Computed values

| formula | system | method | remark | result |
|---|---|---|---|---|
| SiI₃CH₃* dissociation to SiI₂CH₃* + I* over Si-terminated HfSi(210) (lattice constants b < c < a) | - | harmonic transition-state theory on optB88-vdW//rev-vdW-DF2 | the same calculation in rev-vdW-DF2 missed its lab check on barriers; it probably has a faster way to split; no saddle was found on the path | log₁₀(k_−1/s⁻¹), reverse step, per site with θ = 1 for each reacting adsorbate, T = 300 °C 4.3; log₁₀ of the surface reaction probability per collision from the gas phase at 300 °C 0.0 |
| the reaction Si2H6* → SiH3SiH2* + H* on Ru/Si-terminated CsCl-type RuSi(110) precovered with 14.4 Si per nm² | 0.97 nm² cell | harmonic transition-state theory on r²SCAN+rVV10//rev-vdW-DF2 | the same calculation in rev-vdW-DF2 missed its lab check on clean surfaces' barriers; the surface itself rearranges | log₁₀(k_−1/s⁻¹), reverse step, per site with θ = 1 for each reacting adsorbate, T = 300 °C 3.8 |
| dissociation of adsorbed cyclo[CH(SiI₂)CHCHCHCH] into adsorbed cyclo[CH(SiI)CHCHCHCH] and adsorbed I on the Ni/Si-terminated NiSi(010) slab (axis convention b < a < c) | - | harmonic transition-state theory on RPBE//rev-vdW-DF2 | - | log₁₀(k_−1/s⁻¹), reverse step, per site with θ = 1 for each reacting adsorbate, T = 300 °C 7.7 |
| reaction star-C4* → CCC* + C* on Al/Co-terminated CoAl(110) | star-C4: three bare carbon atoms around a fourth | harmonic transition-state theory on rev-vdW-DF2 | this method missed its lab check on barriers; the program warned about an electronic state | log₁₀(k_−1/s⁻¹), reverse step, per site with θ = 1 for each reacting adsorbate, T = 300 °C -4.1 |
| the reaction Mo(PF3)* → Mo* + PF3* on Si-terminated Mo5Si3(110) | - | harmonic transition-state theory on rev-vdW-DF2 | this method missed its lab check on barriers | log₁₀(k_−1/s⁻¹), reverse step, per site with θ = 1 for each reacting adsorbate, T = 300 °C 5.0 |
| HCOOH* → CHOH* + O* step on an Ru(0001) slab with 1.3 chd per nm² already adsorbed | 1.59 nm² cell, chd: 1,3-cyclohexadiene | harmonic transition-state theory on RPBE//rev-vdW-DF2 | an adsorbed state may be short-lived; the search may have missed a lower arrangement of the layer | log₁₀(k_−1/s⁻¹), reverse step, per site with θ = 1 for each reacting adsorbate, T = 300 °C 3.0 |
| Al(C₂H₅)₂* + ZrF₄* → Al(C₂H₅)₂F* + ZrF₃* over Al-terminated ZrAl₃(110) in the D0_23 structure | - | harmonic transition-state theory on r²SCAN+rVV10//rev-vdW-DF2 | the same calculation in rev-vdW-DF2 missed its lab check on barriers; a reactant or product has no intact minimum | log₁₀(k_−1/s⁻¹), reverse step, per site with θ = 1 for each reacting adsorbate, T = 300 °C 9.2 |
| bond cleavage in HCOOH* to yield CHOH* and O* on Ir(211) with an acetylacetonate adlayer of 1.6 ligands nm⁻² | 1.82 nm² cell, acac: acetylacetonate | harmonic transition-state theory on optB88-vdW//rev-vdW-DF2 | the same calculation in rev-vdW-DF2 missed its lab check on clean surfaces' barriers; the layer has a lower arrangement that the search missed; counts from the reactant's rearranged layer; the top may be too high, as its layer is in a higher form than the reactant's; the search may have missed a lower arrangement of the layer | log₁₀(k_−1/s⁻¹), reverse step, per site with θ = 1 for each reacting adsorbate, T = 300 °C 0.5 |